Computed values

Mn2CaAs2 (space group P4/nmm) was studied in GGA-PBEsol (remark: not the ground state), where its formation energy equals -0.36 eV per atom. Bi3FeRh4La2 (space group P-4m2) was studied in AM05 (remark: not the ground state), where its formation energy equals -0.39 eV per atom.